Calculated properties

DFT-LDA predicts that the neutral Ti vacancy (16-fold site) in rhombohedral Ti7Al6 (R-3m, #166) (calculated in a cell of 52 atoms) has an average DOS within approximately ±0.4 eV of the Fermi level of 0.868 states/eV per atom. DFT (PBEsol) predicts that a neutral Ta vacancy (site 1 of 2) in Ta5NbRh2 (P-4m2) (32-atom cell) has an average DOS within approximately ±0.4 eV of the Fermi level of 0.772 states/eV per atom. DFT (PBEsol) predicts that a substitutional Zn impurity at the Co site in tetragonal CoNi2AuN (P4/mmm, #123) (substitution level 1/6) has an average DOS within approximately ±0.4 eV of the Fermi level of 1.043 states/eV per atom, a spin polarization near the Fermi level of -39.46 %, a total spin magnetic moment of the cell of 8.711 μB and a largest local spin magnetic moment μ_spin of 1.259 μB. HSE06 hybrid DFT predicts that Fe substituting for Mn in ScMnGe (P4/nmm) (1 in 8) has an average DOS within approximately ±0.4 eV of the Fermi level of 0.347 states/eV per atom, a spin polarization near the Fermi level of -35.63 %, a total spin magnetic moment of the cell of 28.71 μB and a largest local spin magnetic moment μ_spin of 3.837 μB. HSE06 hybrid DFT gives a neutral vanadium antisite on the Au site in tetragonal V2MoAu (P4/mmm, #123) (calculated in a cell of 32 atoms) an average DOS within approximately ±0.4 eV of the Fermi level of 0.785 states/eV per atom. HSE06 hybrid DFT predicts that a neutral Nb interstitial in orthorhombic NaBaNb2O6 (Cmmm, #65) (calculated in a cell of 30 atoms) has an average DOS within approximately ±0.4 eV of the Fermi level of 0.202 states/eV per atom. OFR2 predicts that a substitutional Bi impurity at the Nb site in trigonal Hf2NbS3Te3 (P3m1, #156) (substitution level 1/4) has an average DOS within approximately ±0.4 eV of the Fermi level of 0.342 states/eV per atom. HSE06 hybrid DFT predicts that a substitutional Bi impurity at the Sb site in orthorhombic Sc4SbTe3 (Cmmm, #65) (substitution level 1/4) has an average DOS within approximately ±0.4 eV of the Fermi level of 0.542 states/eV per atom. HSE06 hybrid DFT predicts that a neutral Ca vacancy in CaLaPt4 (F-43m) (24-atom cell) has an average DOS within approximately ±0.4 eV of the Fermi level of 0.507 states/eV per atom. r2SCAN meta-GGA predicts that a substitutional C impurity at the N site (site 1 of 2) in hexagonal Zr4AlN3 (P63/mmc, #194) (substitution level 1/18) has an average DOS within approximately ±0.4 eV of the Fermi level of 0.237 states/eV per atom. r²SCAN+D4 predicts that a substitutional P impurity at the N site in rhombohedral Sr3MgN (R-3m, #166) (substitution level 1/7) has an average DOS within approximately ±0.4 eV of the Fermi level of 0.741 states/eV per atom. SOGGA gives monoclinic Zr5SnSb2 (C2/c, #15) an average DOS within approximately ±0.4 eV of the Fermi level of 0.801 states/eV per atom. MN15-L predicts that the neutral B interstitial in tetragonal Ta3Cr (P4/mmm, #123) (calculated in a cell of 32 atoms) has an average DOS within approximately ±0.4 eV of the Fermi level of 1.006 states/eV per atom. HSE06 hybrid DFT gives a neutral Ta antisite on the Nb site in tetragonal TiTa2NbC4 (P4/mmm, #123) (calculated in a cell of 32 atoms) an average DOS within approximately ±0.4 eV of the Fermi level of 0.259 states/eV per atom. r2SCAN meta-GGA gives the neutral Sn vacancy (next to 1 Ni, 4 Pd and 4 Sn) in monoclinic Pd3NiSn6 (P21/c, #14) (calculated in a cell of 40 atoms) an average DOS within approximately ±0.4 eV of the Fermi level of 0.418 states/eV per atom. HSE06 hybrid DFT gives Zr substituting for Y in YCu3Al2 (Cmcm) (1 in 4) an average DOS within approximately ±0.4 eV of the Fermi level of 0.352 states/eV per atom. HSE06 hybrid DFT predicts that cubic LaTa4O12 (Im-3m, #229) has an average DOS within approximately ±0.4 eV of the Fermi level of 0.262 states/eV per atom. r2SCAN meta-GGA predicts that tetragonal W3MoGe4Si4 (P4mm, #99) has an average DOS within approximately ±0.4 eV of the Fermi level of 0.161 states/eV per atom. AM05 predicts that a neutral Pt-on-Ge antisite (site 2 of 3) in Sr2Pt3InGe4 (P-4m2) (30-atom cell) has an average DOS within approximately ±0.4 eV of the Fermi level of 0.424 states/eV per atom. rMS-RPBEl predicts that C substituting for O in IrO2 (P42/mnm) (3.12% C) has an average DOS within approximately ±0.4 eV of the Fermi level of 0.462 states/eV per atom. r²SCAN+SOC gives orthorhombic ordered BaIn2.5Al1.5 (C222, #21) an average DOS within approximately ±0.4 eV of the Fermi level of 0.258 states/eV per atom. SG4 gives the neutral B interstitial in orthorhombic ZrIrGa2 (Cmcm, #63) (calculated in a cell of 32 atoms) an average DOS within approximately ±0.4 eV of the Fermi level of 0.403 states/eV per atom. DFT (PBEsol) predicts that the neutral W vacancy (site 1 of 3) in orthorhombic Ta6W5Ru (Immm, #71) (calculated in a cell of 24 atoms) (remark: doubtful: it relaxed to a cell whose proportions differ from the given one's by over 8%) has an average DOS within approximately ±0.4 eV of the Fermi level of 0.665 states/eV per atom. r²SCAN+SOC gives a substitutional N impurity at the O site in tetragonal AgCd2GaO4 (I-42m, #121) (substitution level 1/16) an average DOS within approximately ±0.4 eV of the Fermi level of 0.299 states/eV per atom.